Simulation summary

With DFT (r2SCAN), we obtain for full-Heusler AlMn<sub>2</sub>V (remark: doubtful) a net moment of 1.04 μB/atom. Experimentally, it has a saturation moment per atom of 0.455 μB (L2_1).
Calculations on the Cr(001) surface (Im-3m, no. 229) (7.0 Å thick layer) with DFT (PBEsol) (remark: doubtful) yield a net moment of 0.75 μB/atom.
Calculations on the FeRu(001) surface (Fd-3m, no. 227) (5.5 Å thick layer) with optB88-vdW (remark: not the ground state) yield a net moment of 1.33 μB/atom.
With DFT (PBE), we obtain for the MnSe<sub>5</sub>Zn<sub>4</sub>(11-20) surface (R3m, no. 160) (8.2 Å thick layer) a net moment of 0.50 μB/atom.